First-principles data

ωB97M-V//ωB97X-D3(BJ) gives the gas-phase dissociation ZnMe2(NH3)⁺ → ZnMe(NH3)⁺ + CH3 (remark: not checked against measurements) a dissociation energy at 0 K of 0.40 eV.
ωB97M-V//ωB97X-D3(BJ) predicts that the gas-phase dissociation WF5(NEtMe)⁻ → WF5⁻ + NEtMe (remark: not checked against measurements) has a dissociation energy at 0 K of 3.29 eV.
ωB97M-V//ωB97X-D3(BJ) gives the gas-phase dissociation AlH(NEtMe2)⁺ → AlH + NEtMe2⁺ (remark: not checked against measurements) a dissociation energy at 0 K of 2.13 eV.
ωB97M-V//ωB97X-D3(BJ) predicts that the gas-phase dissociation InMe(iBu)⁺ → In(iBu) + CH3⁺ (remark: not checked against measurements) has a dissociation energy at 0 K of 5.37 eV.
ωB97M-V//ωB97X-D3(BJ) gives the dissociation of gaseous Ir(NH$_2$)$_2$⁻ into Ir(NH$_2$)⁻ and NH$_2$ (remark: not checked against measurements) a dissociation energy at 0 K of 3.78 eV.
ωB97M-V//ωB97X-D3(BJ) predicts that the reaction SnH⁺(g) → Sn(g) + H⁺(g) (remark: not checked against measurements; an atom's spin-orbit lowering may be too small) has a dissociation energy at 0 K of 8.73 eV.
ωB97M-V//ωB97X-D3(BJ) predicts that the gas-phase dissociation ZrCpCl3⁺ → ZrCl3⁺ + Cp (remark: not checked against measurements) has a dissociation energy at 0 K of 2.80 eV.
ωB97M-V//ωB97X-D3(BJ) gives the gas-phase dissociation WF4⁺ → WF3⁺ + F (remark: not checked against measurements; a ground state's spin is unsure; spin-contaminated) a dissociation energy at 0 K of 4.82 eV.
ωB97M-V//ωB97X-D3(BJ) predicts that the gas-phase dissociation AlH(iBu)⁺ → AlH + iBu⁺ (rearranged) (remark: not checked against measurements) has a dissociation energy at 0 K of 2.04 eV.
ωB97M-V//ωB97X-D3(BJ) gives the gas-phase dissociation Ti(NHMe)(OMe)3⁺ → Ti(NHMe)(OMe)2⁺ + OCH3 (remark: not checked against measurements) a dissociation energy at 0 K of 2.85 eV.
ωB97M-V//ωB97X-D3(BJ) gives gas-phase fragmentation of the AlH$_3$⁻ anion to AlH$_2$⁻ and atomic hydrogen (remark: not checked against measurements) a dissociation energy at 0 K of 2.79 eV.
ωB97M-V//ωB97X-D3(BJ) predicts that the unimolecular decomposition WSF$_3$⁻ → S⁻ + WF$_3$ in vacuum (remark: not checked against measurements; a ground state's spin is unsure) has a dissociation energy at 0 K of 5.08 eV.
ωB97M-V//ωB97X-D3(BJ) predicts that the gas-phase dissociation WCl5(SMe)⁺ (rearranged) → WCl4(SMe)⁺ + Cl (remark: not checked against measurements) has a dissociation energy at 0 K of 1.69 eV.
ωB97M-V//ωB97X-D3(BJ) gives the dissociation of gaseous SnCl$_3$(OAc)⁻ into SnCl$_3$⁻ and OAc (remark: not checked against measurements) a dissociation energy at 0 K of 1.84 eV.
ωB97M-V//ωB97X-D3(BJ) gives the gas-phase dissociation SiF2(NHMe)⁻ → SiF(NHMe) + F⁻ (remark: not checked against measurements) a dissociation energy at 0 K of 2.81 eV.
ωB97M-V//ωB97X-D3(BJ) gives the dissociation of gaseous AuCl(PH$_3$)⁻ into AuCl⁻ and PH$_3$ (remark: not checked against measurements; the ion may have a lower form) a dissociation energy at 0 K of 0.47 eV.